Calculated properties

formula & symmetry & system & method & remark & result \\
\hline
wurtzite AlN & P6$_3$mc, #186 & N–Si complex (N$_{i}$–Si$_{Al}$), charge -1, spin 1/2, about C1 symmetry, nucleus: Al with 4 N at 1.89 to 1.93 Å, 2.7 Å from the atom with the most spin & HSE06 hybrid DFT & this charge is never the stable one; the isotropic part lacks core polarization & a$_{iso}$(²⁷Al) -4.85 MHz; b(²⁷Al) = (A$_∥$ − A$_{iso}$)/2 6.30 MHz \\
solid Tb(bipy)(hfac)3 & - & molecular solid with P$\bar{1}$ symmetry, 4-formula-unit primitive cell, idealized ordered version of a disordered crystal & PBE0-D4//rev-vdW-DF2 & the same calculation in rev-vdW-DF2 missed its lab check on differences between like compounds & magnitude of the static lattice energy (vibrations neglected) 144.2 kJ mol⁻¹; ΔH$_{sub}$(298 K) estimated as ΔE$_{static}$ − 2RT 139.2 kJ mol⁻¹; ΔE$_{disp}$ (D4 part of the static sublimation energy) 173.2 kJ mol⁻¹ \\